Computed values

Q: What does DFT-PBEsol give for MnFe14Co (Cmmm) (+0.5% uniaxial strain along [100])?
A: The maximum distance from Mn to its first-shell neighbors is 2.416 angstrom and the mean transverse normal strain is -0.169 %.

Task: estimate the r2SCAN+rVV10 result for MnVSe3 (P21/m) (+0.75% biaxial strain in the (001) plane).
Answer: maximum distance from Mn to its first-shell neighbors 2.594 angstrom and (001) out-of-plane strain -0.363 %

Q: What does r2SCAN+rVV10 give for TiMnTe4 (#12) (+1.6% isotropic strain within the (100) plane)?
A: The maximum distance from Mn to its first-shell neighbors is 2.759 angstrom and the (100) out-of-plane strain is -1.931 %.